Simulation summary

diffusion of the W vacancy along the (103)[010] symmetric tilt grain boundary in C11b WSi2 by RPBE (remark: not checked against measurements) => segregation energy from the same defect in bulk WSi2 (negative if bound) -0.78 eV